## amorphous InGaZnO₄ with a low mass density of 5.24 g cm⁻³, O atom (bonded to 2 In and 2 Zn; 3.68 Å from the defect) at an O vacancy holding one H (charge +1; as H on metal; the missing O was bonded to 1 In, 1 Ga and 1 Zn; nearest metals Ga at 1.5 Å, Zn at 2.4 Å, In at 3.3 Å, Zn at 3.4 Å and Zn at 3.4 Å)
HSE06 on r2SCAN geometries results
remark: such values missed their lab check; a learned potential made the glass
quadrupole coupling C_Q of ¹⁷O: 2.59 MHz

## amorphous SiO₂ surface with a coverage of 4.1 OH/nm², etch step (*O)Si(OH)3 + HCOOH(g) → *OH + Si(OCHO)(OH)3(g) (HCOOH breaking the last Si-O back bond; once the site has reacted with 2 H2O), initial d(Si-O) = 1.61, 1.61, 1.63, 1.65 Å at the reacting Si, 1.63 Å bond broken, cell area 1.45 nm²
HSE06-D3(BJ)//r2SCAN+rVV10 results
remark: r2SCAN+rVV10 missed its lab check on barriers; a higher saddle may lie on the way; one patch of a glass that a learned potential made; one site of one small amorphous model; the surface is metastable, as it has a lower form
activation barrier (from the adsorbed state): 1.82 eV
transition-state energy (relative to the separated reactants): 0.88 eV
reverse barrier (from the adsorbed products): 1.30 eV
overall barrier (largest rise from any state to a later one, desorption included): 1.82 eV